Calculated properties

| Crystal | Case | Theory | Remark | Initial-state O 1s binding-energy shift (relative to its element's mean in the defect-free film) [eV] | Initial-state O 1s binding-energy shift (relative to the same atom without the defect) [eV] |
|---|---|---|---|---|---|
| a-InGaZnO$_{4}$ obtained at a quenching rate of 270 K ps⁻¹ | O atom (bonded to 2 Ga and 2 Zn; 2.38 Å from the defect) at an O vacancy holding two H (charge 0; as two H on metals; the missing O was bonded to 2 In and 2 Zn; nearest metals Zn at 1.8 Å, Zn at 2.0 Å, In at 2.2 Å, Ga at 3.4 Å and Ga at 3.5 Å) | r2SCAN meta-GGA | not checked against measurements; a learned potential made the glass; includes a lasting rearrangement of the glass; with the core hole its sign may differ | 0.44 | -0.39 |